Calculated properties

bare Ni(111), ordered monolayer of the phosphonic acid C11H25O4P (R-PO(OH)2 → RPO3H* + ½ H2, R = 11-hydroxyundecyl), 3.85 molecules per nm², 1 per cell | rev-vdW-DF2 (remark: not checked against measurements; uncertain by about 0.2 μB) | spin moment of the ferromagnetic slab after coating minus that before 0.2 μB per molecule
adsorbate-free Co(0001) surface, ordered monolayer of the phosphonic acid C12H11O3P (R-PO(OH)2 → RPO3H* + ½ H2, R = biphenyl-4-yl), 3.17 molecules/nm², 1 per cell | r2SCAN+rVV10 on rev-vdW-DF2 geometries (remark: not checked against measurements; uncertain by about 0.2 μB) | spin moment of the ferromagnetic slab after coating minus that before 0.4 μB per molecule